Computed values

DFT-HSE06 run on beta-silicon nitride, C–Ge defect pair (CN–GeSi), ground-state structure at each charge state q (remark: not checked against measurements) finished: change in formation energy at a hydrostatic volume change of -1.5% (charge -1, Fermi level at the valence band top) = 185 meV, change in formation energy at a hydrostatic volume change of +1.5% (charge -1, Fermi level at the valence band top) = -182 meV, change in formation energy at -2% biaxial strain in the (001) plane (charge -1, Fermi level at the valence band top) = 317 meV, change in formation energy at +2% biaxial strain in the (001) plane (charge -1, Fermi level at the valence band top) = -323 meV, change in formation energy at -1% strain under uniaxial stress along [100] in the most favourable orientation (charge -1, Fermi level at the valence band top) = -22 meV, change in formation energy at +1% strain under uniaxial stress along [100] in the most favourable orientation (charge -1, Fermi level at the valence band top) = -81 meV